Calculated properties

With GAM, we obtain for ZrPtZnIn (F-43m) an electronic DOS in a window of about ±0.2 eV centered on the Fermi energy of 0.417 states/eV per atom and a Fermi-surface average of vF of 5.383 10⁵ m/s.
Calculations on a two-dimensional (2D) nanosheet of monoclinic Ta2CrS5Se (Cm) (1-layer) with DFT (r2SCAN) yield an electronic DOS in a window of about ±0.2 eV centered on the Fermi energy of 0.365 states/eV per atom, a spin polarization near EF of -100 % and a highest spin magnetic moment among all atomic sites of 2.259 μ_B.